Simulation summary

Task: estimate the r²SCAN result for NaLi2TaO4 (space group C2/m, #12) (remark: doubtful: the cell and its end members may not have kept one structure).
Answer: ΔH_mix relative to Li3TaO4 (C2/m) and Na3TaO4 (C2/m) 28.59 meV per atom